First-principles data

LDA run on Pb₃SeTe₂ in P3̄m1, (101̄0) surface, slab thickness = 7.8 Å finished: E_vac − E_CBM = 4.41 eV